Simulation summary

Calculations on the aqueous cleavage of the Ge-Ge bond of GeH2(GeH3)-GeH3 (a cluster model of germanium) by water (helped by HF) (3 further explicit waters, etchant at 1 mol/L, direct path with no adduct) with PBE0-D3(BJ)/SMD//B3LYP-D4 (remark: this method missed its lab check) yield a Gibbs energy of the reactant complex relative to the separated reactants (25 °C) of 25.7 kJ/mol, a Gibbs energy of the transition state relative to the separated reactants (Ge-O forms, Ge-Ge breaks and H transfer, 25 °C) of 169.7 kJ/mol and a Gibbs energy of the product complex relative to the separated reactants (25 °C) of 51.4 kJ/mol.

Calculations on the reaction CHCHCHCCH* → CHCCHCHC* + H* on Cu(111) with harmonic transition-state theory on rev-vdW-DF2 (remark: this method missed its lab check on barriers) yield a log10 of the forward rate constant in s⁻¹ (200 °C) of 2.7, a log10 of the forward rate constant in s⁻¹ (300 °C) of 4.5, a log10 of the forward rate constant in s⁻¹ (400 °C) of 5.8 and a log10 of the backward rate constant in s⁻¹ (300 °C, per site at unit coverages) of 8.1.

Calculations on NaCl-type MgO with 4 Be substituted for Mg per 16 formula units ((111)-oriented film, -1% biaxial epitaxial strain, one SQS supercell, P1 symmetry, apc ≤ bpc ≤ cpc) with DFT (PBEsol) (remark: not checked against measurements; for one orientation of the dopants) yield a lattice constant a of 4.139 Å, a lattice constant b of 4.142 Å, a lattice constant c of 4.175 Å, a volume per formula unit of 17.88 Å³ and a largest deviation of a cell angle from 90° of 1.9 degrees.

Calculations on a two-atom system of uncharged B and Tl in free space (lowest electronic state obtained, classical binary collision, repulsive part of the potential only, energy in the centre-of-mass frame) with scalar-relativistic MP2 (remark: not checked against measurements) yield a momentum-transfer cross section (at 100 eV) of 2.82 Å², a momentum-transfer cross section (at 300 eV) of 1.63 Å², a momentum-transfer cross section (at 1000 eV) of 0.789 Å² and a momentum-transfer cross section (at 3000 eV) of 0.355 Å².

Calculations on a Zn dopant on a Si site (Zn_Si) in Si2N2O (disilicon dinitride oxide) in Cmc21, No. 36 (charge +1, spin 3/2, about C1 symmetry, nucleus: N with 2 Si at 1.74 to 1.75 Å and 1 Zn at 1.97 Å, with the most spin, mean of 2 alike) with PBEsol on HSE06 geometries (remark: not fully relaxed) yield an isotropic ¹⁴N hyperfine coupling a of 7.15 MHz, an axial ¹⁴N hyperfine coupling b (A∥ = a + 2b) of 8.67 MHz, a quadrupole coupling eQVzz/h of ¹⁴N of 2.80 MHz and a net spin on the atom (in its Voronoi cell) of 0.632 electrons.

Calculations on N on O's site in amorphous In2O3 (at an O site originally bonded to In at 2.09 Å, In at 2.14 Å, In at 2.21 Å, In at 2.27 Å) with HISS (remark: a learned potential made the glass; not checked against measurements, and a related check on crystals missed; a single hole may be bound too weakly; one site in one model) yield a transition level below conduction band (+1/0) of 0.39 eV, a transition level below conduction band (0/-1) of 1.11 eV, a transition level above valence band (+1/0) of 2.61 eV and a transition level above valence band (0/-1) of 1.89 eV.

Calculations on an O atom (bonded to 2 Ga and 1 Zn; 2.88 Å from the defect) at interstitial H (charge +1; as a hydroxyl; nearest metals Ga at 2.3 Å, Ga at 2.7 Å, In at 2.8 Å, Zn at 2.9 Å and In at 3.0 Å) in InGaZnO4 quenched into the amorphous state at 3 K ps⁻¹ with r2SCAN meta-GGA (remark: such values missed their lab check; a learned potential made the glass; includes a lasting rearrangement of the glass; the sign means little, as η is near 1) yield a quadrupole coupling C_Q of ¹⁷O of 6.02 MHz and a field-gradient asymmetry η of 0.91.

With scalar-relativistic r²SCAN, we obtain for an isolated pair of neutral Mo and Bi atoms (lowest electronic state found) an energy of the next electron configuration found above the lowest (1.5 Å apart) of 0.18 eV, an energy of the next electron configuration found above the lowest (1.6 Å apart) of 0.08 eV and an energy of the next electron configuration found above the lowest (1.8 Å apart) of 0.74 eV.

With PBE0-D3(BJ) on r²SCAN+rVV10 geometries, we obtain for the reaction Si-C + HF → Si-F + H-C of one molecule with one Si-C bond in amorphous SiOCN (hydrogen content 11 at.%, cell composition Si40O40N18C10H14) (at one 1.84 Å bond picked for a low transition state, with the attacked Si bonded to 2 O, 1 N and 1 C, and the leaving C to 4 Si at angles of 96°, 103° and 119° to the bond) (remark: the same calculation in r2SCAN+rVV10 missed its lab check on reaction energies; the glass is a bond-switching model) a reaction energy (from the free gas and the empty glass, negative if favourable) of -1.10 eV.

Calculations on the reaction [C6H6N]* + Mo(C6H6)2 → [C6H6N]Mo(C6H6)* + C6H6 at a full inhibitor layer of aniline (bound by aniline + OH* → C6H6N* + H2O; 4.5 per nm²) on amorphous Al2O3 surface bearing 7.2 OH groups per nm² (lateral cell area 1.11 nm², under 10 Pa of gas) with transition-state theory on optB88-vdW//r²SCAN+rVV10 (remark: not checked against measurements; a higher saddle may lie on the way; a structure isn't fully relaxed; from a constrained structure, not a true saddle; one patch of a glass that a learned potential made; the slab has a lower form; with estimated vibrations) yield a log10 of the net rate per site in s⁻¹, ignoring competing reactions (150 °C) of -55.6, a log10 of the net rate per site in s⁻¹, ignoring competing reactions (250 °C) of -44.8 and a log10 of the net rate per site in s⁻¹, ignoring competing reactions (350 °C) of -37.4.

Calculations on the reaction HF + GeH(OH)(GeH3)2 → H2 + GeF(OH)(GeH3)2 in aqueous solution (un-ionized molecules at 1 M in pure water, without explicit solvation) with ωB97M-V/SMD//B3LYP-D4 (remark: checked against only a few measurements; the continuum hydrates HF too weakly) yield a Gibbs energy of reaction at 25 °C of -52.0 kJ/mol and an electronic energy of reaction of -48.3 kJ/mol.

With r2SCAN meta-GGA, we obtain for a Zn atom (bonded to 4 O at 1.97 to 2.00 Å) (the higher in coupling of 2 such) in amorphous In-Zn oxide (In:Zn = 1:3) (defect-free, quenched sample 1) (remark: such values missed their lab check; a learned potential made the glass) a quadrupole coupling C_Q of ⁶⁷Zn of 13.1 MHz and a field-gradient asymmetry η of 0.54.

With LAK on r²SCAN geometries, we obtain for an In atom (bonded to 5 O; to 6 O without the defect; 2.54 Å from the defect) at an O vacancy (charge 0; the missing O was bonded to 3 In and 1 Zn; nearest metals In at 1.8 Å, Zn at 1.8 Å, In at 2.5 Å, In at 3.1 Å and Zn at 3.6 Å) in amorphous In-Ga-Zn-O (In:Ga:Zn = 4:2:3) (remark: such values missed their lab check, which had only other elements; a learned potential made the glass) a quadrupole coupling C_Q of ¹¹⁵In of -155 MHz.

With rev-vdW-DF2, we obtain for H2 adsorbed on Ir(111) precovered with 1.2 (MeCp) per nm² (1.61 nm² cell) (remark: this method missed its lab check on clean surfaces) an adsorption energy (negative if bound) of -0.08 eV.

Calculations on a bilayer of α-In2Se3-type In2S3 (fourfold side down) in AbBcA BcCaB stacking (sites labeled bottom to top, uppercase for anions and lowercase for cations) with HSE06 on r²SCAN+rVV10 geometries (remark: not checked against measurements; a layer's own planes slip at some shifts, so it may keep its form only by symmetry) yield a valence band maximum relative to the vacuum above (at 0.25 of the way from Γ to M) of -7.747 eV, a share of the valence band maximum on layer 1 from the bottom of 0.00 %, a share of the valence band maximum on layer 2 from the bottom of 100 %, a conduction band minimum relative to the vacuum above (at Γ) of -7.325 eV, a share of the conduction band minimum on layer 1 from the bottom of 97 % and a share of the conduction band minimum on layer 2 from the bottom of 3 %.

Calculations on Sc_Al–O_N pair at the 180° (11-20) domain wall in wurtzite AlN (armchair-type inversion boundary, defect complex of charge +1 at fractional coordinates (0.333, 0.667, 0) and (0.333, 0.667, -0.5) of the nonpolar parent phase, one per 107 Å² of wall, flat-wall motion imposed) with r²SCAN+rVV10 (remark: not checked against measurements; uncorrected for its images' field, which can attract the wall) yield a barrier for the wall to step through the defect (easier direction) of 1.684 eV, a barrier for the wall to step through the defect (harder direction) of 1.842 eV, a highest overall climb for the wall to pass the defect (easier direction) of 2.174 eV and a highest overall climb for the wall to pass the defect (harder direction) of 2.417 eV.

Calculations on gaseous GeH2(AsH3)⁺ (doublet, cation of: (arsine)dihydridogermanium) with ωB97X-D3(BJ) yield a Hirshfeld charge on the Ge atom of 0.38 e, a Hirshfeld charge on each lone H on the central Ge of 0.01 e, a Hirshfeld charge on the arsine ligand of 0.60 e, a Hirshfeld spin population on the Ge atom of 0.78, a Hirshfeld spin population on each lone H on the central Ge of 0.06 and a Hirshfeld spin population on the arsine ligand of 0.10.

Calculations on a substrate-free HfO2 film 8 cation layers thick, cut parallel to the (112) plane of the tetragonal P42/nmc crystal (top and bottom surfaces each with 4 H2O added per 36 Å², Miller indices of the 3.6 × 3.6 × 5.2 Å cell) with one-shot HSE06 on r²SCAN+rVV10 orbitals and geometries (remark: not checked against measurements; it may have no barrier to the lower form; some molecules are loosely bound and turn easily; sensitive to the arrangement of H; only metastable; the k-mesh can miss a band edge) yield an ionisation energy (mean of both faces) of 7.12 eV, an electron affinity (mean of both faces) of 0.59 eV and a computed band gap (counting any surface states) of 6.53 eV.

With PBEsol ΔSCF on r²SCAN+rVV10 geometries, we obtain for a C atom (bonded to H, O and 2 C) of intact adsorbed AlMe2(OiPr) on uncovered (111) face of CoSi2 with a terminal silicon–cobalt–silicon trilayer (adsorbate coverage of 0.91 per nm²) (remark: its lab check passed, but had no case like this; at best metastable, as a reacted form is lower) a core-level C 1s binding energy (from the Fermi level, calibrated to one measured line) of 286.14 eV.

With B2GP-PLYP-D3(BJ)//ωB97X-D3(BJ), we obtain for the gas-phase ion-pair formation e⁻ + RhCp(PMe3) → Rh(PMe3)⁺ + Cp⁻ + e⁻ (remark: not checked against measurements; a ground state's spin is unsure) a thermochemical threshold energy at 0 K of 7.39 eV.

With scalar-relativistic LDA, we obtain for a two-atom system of uncharged Ni and Pt in free space (energies in the center-of-mass system, collision at zero impact parameter, lowest state found) (remark: not checked against measurements) a distance of closest approach (at 300 eV) of 0.865 Å, a distance of closest approach (at 1000 eV) of 0.653 Å and a distance of closest approach (at 3000 eV) of 0.4796 Å.

With DFT (PBEsol), we obtain for an Ag dopant on a Si site (Ag_Si) in 3C-carborundum (charge q = 0, 2S = 3) (remark: from a small supercell, whose images affect the defect strongly) an on-site force constant of Ag (in any direction) of 11.9 eV/Å².

Calculations on gaseous Ga(O2CH)2 (name: bis(formato)gallium) with CCSD(T)//ωB97X-D3(BJ) (remark: not checked against measurements) yield a vertical ionization energy of 8.65 eV, an adiabatic ionization energy of 7.04 eV, a vertical electron affinity of 1.59 eV, an adiabatic electron affinity (the anion is rearranged) of 2.63 eV and an anion vertical detachment energy (the anion is rearranged) of 3.85 eV.

With r²SCAN+rVV10, we obtain for a C atom (in C6H5S; bonded to H and 2 C, and to 2 Mo of the surface) of reacted PhSH (split into C6H5S (on Mo) and H (on Mo)) on bare (110)-oriented molybdenum surface (adsorbate coverage of 0.89 per nm²) (remark: other products may be lower) a bond length C-H of 1.10 Å, a bond length C-C of 1.46 Å, a shortest bond length C-Mo (to the surface) of 2.52 Å, a longest bond length C-Mo (to the surface) of 2.60 Å and a height above the adsorbate-free surface's top heavy atom of 2.0 Å.